DFT results

scandium niobate in I4_1/a, no. 88 | r2SCAN+D3(BJ)-ATM | orientationally averaged effective hole mass (harmonic average): 1.857 m_e